First-principles data

Q: What does scalar-relativistic Hartree-Fock give for the vanadium–xenon neutral-atom pair in isolation (energies in the center-of-mass system, collision at zero impact parameter, lowest state found) (remark: not checked against measurements)?
A: The distance of closest approach (at 1 eV) is 2.734 Å, the distance of closest approach (at 3 eV) is 2.247 Å, the distance of closest approach (at 10 eV) is 1.852 Å, the distance of closest approach (at 30 eV) is 1.509 Å, the distance of closest approach (at 100 eV) is 1.165 Å and the distance of closest approach (at 300 eV) is 0.885 Å.

Q: What does scalar-relativistic MP2 give for the isolated neutral Ba–Ba diatomic system (energies in the center-of-mass system, collision at zero impact parameter, lowest state found) (remark: not checked against measurements)?
A: The distance of closest approach (at 3 eV) is 2.522 Å, the distance of closest approach (at 10 eV) is 2.115 Å, the distance of closest approach (at 30 eV) is 1.771 Å, the distance of closest approach (at 100 eV) is 1.395 Å and the distance of closest approach (at 300 eV) is 1.052 Å.

Q: What does scalar-relativistic ωB97M-V give for the molybdenum–lutetium neutral-atom pair in isolation (energies in the center-of-mass system, collision at zero impact parameter, lowest state found) (remark: not checked against measurements)?
A: The distance of closest approach (at 1000 eV) is 0.699 Å and the distance of closest approach (at 3000 eV) is 0.518 Å.

Task: estimate the scalar-relativistic r²SCAN result for the helium–niobium neutral-atom pair in isolation (energies in the center-of-mass system, collision at zero impact parameter, lowest state found) (remark: not checked against measurements).
Answer: distance of closest approach (at 1 eV) 1.602 Å, distance of closest approach (at 3 eV) 1.400 Å, distance of closest approach (at 10 eV) 1.154 Å, distance of closest approach (at 30 eV) 0.906 Å, distance of closest approach (at 100 eV) 0.641 Å and distance of closest approach (at 300 eV) 0.4423 Å

Task: estimate the scalar-relativistic MP2 result for the selenium–thallium neutral-atom pair in isolation (energies in the center-of-mass system, collision at zero impact parameter, lowest state found) (remark: not checked against measurements).
Answer: distance of closest approach (at 300 eV) 0.948 Å, distance of closest approach (at 1000 eV) 0.703 Å and distance of closest approach (at 3000 eV) 0.514 Å

Q: What does scalar-relativistic Hartree-Fock give for the sulfur–tin neutral-atom pair in isolation (energies in the center-of-mass system, collision at zero impact parameter, lowest state found) (remark: not checked against measurements)?
A: The distance of closest approach (at 1 eV) is 1.796 Å, the distance of closest approach (at 3 eV) is 1.724 Å, the distance of closest approach (at 10 eV) is 1.573 Å, the distance of closest approach (at 30 eV) is 1.357 Å, the distance of closest approach (at 100 eV) is 1.061 Å and the distance of closest approach (at 300 eV) is 0.812 Å.

Task: estimate the scalar-relativistic Hartree-Fock result for the fluorine–barium neutral-atom pair in isolation (energies in the center-of-mass system, collision at zero impact parameter, lowest state found) (remark: not checked against measurements).
Answer: distance of closest approach (at 1 eV) 1.589 Å, distance of closest approach (at 3 eV) 1.523 Å, distance of closest approach (at 10 eV) 1.374 Å, distance of closest approach (at 30 eV) 1.179 Å, distance of closest approach (at 100 eV) 0.949 Å and distance of closest approach (at 300 eV) 0.732 Å

Q: What does scalar-relativistic ωB97M-V give for the arsenic–silver neutral-atom pair in isolation (energies in the center-of-mass system, collision at zero impact parameter, lowest state found) (remark: not checked against measurements)?
A: The distance of closest approach (at 1000 eV) is 0.639 Å and the distance of closest approach (at 3000 eV) is 0.460 Å.

Task: estimate the scalar-relativistic ωB97M-V result for the gallium–krypton neutral-atom pair in isolation (energies in the center-of-mass system, collision at zero impact parameter, lowest state found) (remark: not checked against measurements).
Answer: distance of closest approach (at 1000 eV) 0.603 Å and distance of closest approach (at 3000 eV) 0.4188 Å

Q: What does scalar-relativistic LDA give for an isolated pair of neutral Sc and Cu atoms (lowest electronic state found, head-on collision, by centre-of-mass energy) (remark: not checked against measurements)?
A: The distance of closest approach (at 1000 eV) is 0.513 Å and the distance of closest approach (at 3000 eV) is 0.3483 Å.

Task: estimate the scalar-relativistic ωB97M-V result for the phosphorus–calcium neutral-atom pair in isolation (energies in the center-of-mass system, collision at zero impact parameter, lowest state found) (remark: not checked against measurements).
Answer: distance of closest approach (at 1 eV) 1.922 Å, distance of closest approach (at 3 eV) 1.769 Å, distance of closest approach (at 10 eV) 1.504 Å, distance of closest approach (at 30 eV) 1.226 Å, distance of closest approach (at 100 eV) 0.954 Å and distance of closest approach (at 300 eV) 0.685 Å

Task: estimate the scalar-relativistic Hartree-Fock result for the oxygen–iron neutral-atom pair in isolation (energies in the center-of-mass system, collision at zero impact parameter, lowest state found) (remark: not checked against measurements).
Answer: distance of closest approach (at 3000 eV) 0.2336 Å

Task: estimate the scalar-relativistic r²SCAN result for the scandium–lead neutral-atom pair in isolation (energies in the center-of-mass system, collision at zero impact parameter, lowest state found) (remark: not checked against measurements; lacks spin-orbit coupling, which matters here).
Answer: distance of closest approach (at 1 eV) 2.106 Å, distance of closest approach (at 3 eV) 1.965 Å, distance of closest approach (at 10 eV) 1.737 Å, distance of closest approach (at 30 eV) 1.478 Å and distance of closest approach (at 100 eV) 1.165 Å

Q: What does scalar-relativistic PBE0 give for the silver–barium neutral-atom pair in isolation (energies in the center-of-mass system, collision at zero impact parameter, lowest state found) (remark: not checked against measurements)?
A: The distance of closest approach (at 1 eV) is 2.221 Å, the distance of closest approach (at 3 eV) is 2.053 Å, the distance of closest approach (at 10 eV) is 1.786 Å, the distance of closest approach (at 30 eV) is 1.518 Å, the distance of closest approach (at 100 eV) is 1.230 Å and the distance of closest approach (at 300 eV) is 0.987 Å.

Q: What does scalar-relativistic MP2 give for the chromium–selenium neutral-atom pair in isolation (energies in the center-of-mass system, collision at zero impact parameter, lowest state found) (remark: not checked against measurements)?
A: The distance of closest approach (at 1 eV) is 1.732 Å, the distance of closest approach (at 3 eV) is 1.651 Å, the distance of closest approach (at 10 eV) is 1.483 Å, the distance of closest approach (at 30 eV) is 1.277 Å, the distance of closest approach (at 100 eV) is 1.015 Å and the distance of closest approach (at 300 eV) is 0.786 Å.

Q: What does scalar-relativistic PBE0 give for the carbon–tin neutral-atom pair in isolation (energies in the center-of-mass system, collision at zero impact parameter, lowest state found) (remark: not checked against measurements)?
A: The distance of closest approach (at 1 eV) is 1.539 Å, the distance of closest approach (at 3 eV) is 1.464 Å, the distance of closest approach (at 10 eV) is 1.309 Å, the distance of closest approach (at 30 eV) is 1.104 Å, the distance of closest approach (at 100 eV) is 0.848 Å and the distance of closest approach (at 300 eV) is 0.634 Å.

Q: What does scalar-relativistic r²SCAN give for the phosphorus–ruthenium neutral-atom pair in isolation (energies in the center-of-mass system, collision at zero impact parameter, lowest state found) (remark: not checked against measurements)?
A: The distance of closest approach (at 1 eV) is 1.611 Å, the distance of closest approach (at 3 eV) is 1.549 Å, the distance of closest approach (at 10 eV) is 1.416 Å, the distance of closest approach (at 30 eV) is 1.233 Å, the distance of closest approach (at 100 eV) is 0.999 Å and the distance of closest approach (at 300 eV) is 0.774 Å.

Q: What does scalar-relativistic ωB97M-V give for an isolated pair of neutral Y and Sb atoms (lowest electronic state found, head-on collision, by centre-of-mass energy) (remark: not checked against measurements)?
A: The distance of closest approach (at 1 eV) is 2.129 Å, the distance of closest approach (at 3 eV) is 2.027 Å, the distance of closest approach (at 10 eV) is 1.817 Å, the distance of closest approach (at 30 eV) is 1.548 Å, the distance of closest approach (at 100 eV) is 1.230 Å and the distance of closest approach (at 300 eV) is 0.950 Å.

Task: estimate the scalar-relativistic LDA result for the manganese–rubidium neutral-atom pair in isolation (energies in the center-of-mass system, collision at zero impact parameter, lowest state found) (remark: not checked against measurements).
Answer: distance of closest approach (at 1 eV) 2.132 Å, distance of closest approach (at 3 eV) 1.858 Å, distance of closest approach (at 10 eV) 1.551 Å, distance of closest approach (at 30 eV) 1.301 Å, distance of closest approach (at 100 eV) 1.029 Å and distance of closest approach (at 300 eV) 0.802 Å

Q: What does scalar-relativistic ωB97M-V give for the carbon–yttrium neutral-atom pair in isolation (energies in the center-of-mass system, collision at zero impact parameter, lowest state found) (remark: not checked against measurements)?
A: The distance of closest approach (at 1000 eV) is 0.3953 Å and the distance of closest approach (at 3000 eV) is 0.2486 Å.

Q: What does scalar-relativistic CCSD(T) give for the boron–tungsten neutral-atom pair in isolation (energies in the center-of-mass system, collision at zero impact parameter, lowest state found) (remark: not checked against measurements)?
A: The distance of closest approach (at 1000 eV) is 0.4153 Å and the distance of closest approach (at 3000 eV) is 0.271 Å.

Q: What does scalar-relativistic ωB97M-V give for the isolated neutral Ge–Ge diatomic system (energies in the center-of-mass system, collision at zero impact parameter, lowest state found) (remark: not checked against measurements)?
A: The distance of closest approach (at 1000 eV) is 0.581 Å and the distance of closest approach (at 3000 eV) is 0.4048 Å.

Q: What does scalar-relativistic LDA give for an isolated pair of neutral Ru and Cd atoms (lowest electronic state found, head-on collision, by centre-of-mass energy) (remark: not checked against measurements)?
A: The distance of closest approach (at 1000 eV) is 0.698 Å and the distance of closest approach (at 3000 eV) is 0.501 Å.

Task: estimate the scalar-relativistic MP2 result for the sodium–silver neutral-atom pair in isolation (energies in the center-of-mass system, collision at zero impact parameter, lowest state found) (remark: not checked against measurements).
Answer: distance of closest approach (at 1000 eV) 0.502 Å and distance of closest approach (at 3000 eV) 0.3324 Å